O4 Sc1 Ta1 [P2₁, No. 4] by PBEsol → mean bond length between the Sc site and its 7 nearest neighbours 2.157 Å